θ-Al$_2$O$_3$ in #12, aluminum–oxygen divacancy ($\mathrm{V_{Al}}$–$\mathrm{V_{O}}$), charge +2, spin 3/2, on the Al site with 4 O at a mean 1.77 Å and the O site with 3 Al at a mean 1.83 Å, about Cs symmetry, nucleus: Al with 4 O at 1.75 to 1.80 Å, 3.39 Å from the atom with the most spin, mean of 2 alike by r²SCAN on HSE06 geometries (remark: the ground state is unsure) -> quadrupole coupling constant C$_Q$(²⁷Al) -8.03 MHz, spin-up minus spin-down electron count in the atom's Voronoi cell -0.003 electrons
wurtzite AlN in #186, antisite nitrogen on the aluminum sublattice ($\mathrm{N_{Al}}$), charge -1, spin 1/2, about Cs symmetry, nucleus: Al with 4 N at 1.85 to 1.92 Å, 2.98 Å from the atom with the most spin, mean of 2 alike by hybrid DFT (HSE06) -> quadrupole coupling constant C$_Q$(²⁷Al) 5.91 MHz, nuclear quadrupole coupling asymmetry η 0.58, spin-up minus spin-down electron count in the atom's Voronoi cell 0.005 electrons, d-projected spin magnetization within the atom's PAW sphere 0.002 electrons